GaBiO4 (Cmmm, No. 65), +2.25% shear, axes [100] and [001] by r2SCAN (remark: without LO-TO splitting) -> highest zone-center phonon 706 cm-1
Sc4AlN5 (Immm, No. 71) by OFR2 -> hole mass (harmonic mean over directions) 0.374 m_e
V2Ru3Zn (P4/mmm, No. 123) by PET-OMAD-S (machine-learned potential) (remark: without LO-TO splitting) -> highest zone-center phonon 318 cm-1
LaRh2Cu4 (I4/mmm, No. 139) by PBEsol -> lowest optical phonon at the zone centre (negative if imaginary) 77.48 cm⁻¹, resistivity from phonons at 300 K (in the basal plane) 41.36 μΩ cm, resistivity from phonons at 300 K (along c) 29.86 μΩ cm, electron-phonon coupling constant λ 0.466, electrons' mean free path at 300 K 3.273 nm
Hf2SSe2Te (P3m1), +0.75% uniaxial strain along [11-20] by HSE06+D3(BJ) -> calculated band gap 0.00 eV
ZrNbMn2 (P4/mmm) by PBEsol -> formation energy -0.11 eV/atom
ZrRh2Zn (Fm-3m) by PBEsol -> volume 15.1 Å³/atom
BaCu2SiSe2Te2 (C2, No. 5) by DSH -> calculated smallest direct gap 2.665 eV